{"formula": "Ru5Rh", "sg": "R32", "case": "neutral Ru vacancy (next to 2 Rh and 10 Ru), 24-atom cell, Ru-rich", "xc": "HSE06", "remark": "doubtful: it includes the strain energy of another functional's geometry", "defect formation energy [eV]": 2.94}
{"formula": "strontium zincate", "sg": "#152", "case": "neutral oxygen vacancy, 36-atom supercell, referenced to the pure elements", "xc": "PBEsol", "defect formation energy [eV]": 4.29}
{"formula": "C3Se2Cl4", "sg": "P21/m", "case": "neutral Se vacancy, 36-atom cell, from the pure elements", "xc": "r2SCAN-L", "remark": "doubtful: it includes the strain energy of another functional's geometry", "defect formation energy [eV]": 1.78}
{"formula": "Ca3Pt2Rh2Ge4", "sg": "#71", "case": "neutral antisite rhodium on the germanium sublattice (3-fold site), 33-atom supercell, referenced to the pure elements", "xc": "PBEsol", "defect formation energy [eV]": 1.06}
{"formula": "Ga5Al2Sb7", "sg": "#160", "case": "neutral antisite aluminum on the antimony sublattice (site 6 of 7), 42-atom supercell, referenced to the pure elements", "xc": "r2SCAN", "remark": "doubtful", "defect formation energy [eV]": 1.88}
{"formula": "HfNb11", "sg": "C2/m", "case": "neutral Hf-on-Nb antisite (site 2 of 5), 36-atom cell, Nb-rich", "xc": "PET-MAD-S 1.6 (machine-learned potential)", "defect formation energy [eV]": 0.04}
{"formula": "CaMg2Rh", "sg": "#62", "case": "neutral rhodium vacancy, 32-atom supercell, referenced to the pure elements", "xc": "r2SCAN+SOC", "remark": "doubtful: it includes the strain energy of another functional's geometry", "defect formation energy [eV]": 1.71}
{"formula": "Y2PTe", "sg": "#166", "case": "neutral tellurium vacancy, 28-atom supercell, referenced to the pure elements", "xc": "HSE06", "remark": "doubtful: it includes the strain energy of another functional's geometry", "defect formation energy [eV]": 3.92}
{"formula": "Zr5Pb3Sb", "sg": "#193", "case": "neutral antisite lead on the zirconium sublattice (8-fold site), 36-atom supercell, referenced to the pure elements", "xc": "HSE06", "remark": "doubtful: it includes the strain energy of another functional's geometry", "defect formation energy [eV]": 2.54}
{"formula": "In7P5Sb2", "sg": "#1", "case": "neutral hydrogen in an interstitial position, 28-atom supercell, referenced to the pure elements", "xc": "PBEsol+D3", "remark": "doubtful: it includes the strain energy of another functional's geometry", "defect formation energy [eV]": 1.15}
{"formula": "Co2Ni3Cu2", "sg": "#107", "case": "neutral copper vacancy (next to 8 Cu and 4 Ni), 35-atom supercell, referenced to the pure elements", "xc": "r2SCAN+rVV10", "remark": "doubtful: it includes the strain energy of another functional's geometry", "defect formation energy [eV]": 1.45}
{"formula": "RuRhPtAl3", "sg": "#38", "case": "neutral aluminum vacancy (next to 6 Al, 2 Pt, 4 Rh and 2 Ru), 24-atom supercell, referenced to the pure elements", "xc": "r2SCAN", "defect formation energy [eV]": 2.88}
{"formula": "SrMgPt2Zn", "sg": "#119", "case": "neutral antisite zinc on the platinum sublattice, 25-atom supercell, referenced to the pure elements", "xc": "optB88-vdW", "remark": "doubtful: it includes the strain energy of another functional's geometry", "defect formation energy [eV]": 1.32}
{"formula": "Hf5Ga2N3", "sg": "#166", "case": "neutral interstitial hafnium, 40-atom supercell, referenced to the pure elements", "xc": "r2SCAN+rVV10", "remark": "doubtful: it includes the strain energy of another functional's geometry", "defect formation energy [eV]": 2.07}
{"formula": "Hf4InN3", "sg": "#194", "case": "neutral hydrogen in an interstitial position, 48-atom supercell, referenced to the pure elements", "xc": "HSE06", "remark": "doubtful: it includes the strain energy of another functional's geometry", "defect formation energy [eV]": 0.25}
{"formula": "Hf3Fe2Cu", "sg": "#123", "case": "neutral antisite copper on the iron sublattice, 24-atom supercell, referenced to the pure elements", "xc": "MACE-MPA-0 (machine-learned potential)", "defect formation energy [eV]": 0.51}